DFT results

r2SCAN+U+rVV10 gives CuMnCl6 in C2/m an electron effective mass along a direction 8° from [001] of 2.2 m₀, an effective mass of electrons along the crystallographic b axis of 5.4 m₀ and a m_n* at 8° to the bc-plane normal of 27 m₀.
r2SCAN+rVV10 predicts that CsCrSe3 in P-1 has a m_e* (6° from [100]) of 1.6 m₀ and an electron effective mass m_e* at 16° from the (001) normal of 6.7 m₀.
r2SCAN+U gives RbBaUO4 in I4mm a m_e* in the ab plane of 2.1 m₀ and a m_e* along c of 21 m₀.
r2SCAN+U gives Co2Te3O7(SeO3) in Pnma an effective mass of electrons along the crystallographic b axis of 0.85 m₀, an electron effective mass m_e* along the a direction of 1.3 m₀ and a m_e* along c of 44 m₀.
r2SCAN+rVV10 predicts that BaPbTeSe in P4/mmm has a m_e* in the ab plane of 0.75 m₀ and a m_e* along c of 0.087 m₀.
r2SCAN+U predicts that Fe2P2O7 in P2_1/c has a m_n* at 25° to the bc-plane normal of 10 m₀ and an electron effective mass along a direction 25° from [001] of 20 m₀.
r2SCAN+rVV10 predicts that Rb3ScNp2Te6 in C2/m has an effective mass of electrons along the crystallographic b axis of 0.39 m₀, a m_n* at 9° to the bc-plane normal of 0.56 m₀ and an electron effective mass along a direction 9° from [001] of 0.96 m₀.
r2SCAN+rVV10 gives Ba2FeSe3 in Pnma an effective mass of electrons along the crystallographic b axis of 8.3 m₀, a m_e* along c of 22 m₀ and an electron effective mass m_e* along the a direction of 27 m₀.
r2SCAN+rVV10 gives FrTiPo2 in C2/c a m_e* along c of 0.54 m₀.
r2SCAN+rVV10 predicts that Tl2SrCdCl6 in R-3 has a m_e* in the ab plane of 0.93 m₀ and a m_e* along c of 0.63 m₀.
r²SCAN gives KRhSnO4 in Imma a m_e* along c of 0.72 m₀, an electron effective mass m_e* along the a direction of 1.1 m₀ and an effective mass of electrons along the crystallographic b axis of 1.2 m₀.
r2SCAN+U predicts that MnGaPaO5 in C2/c has an electron effective mass along a direction 4° from [001] of 44 m₀.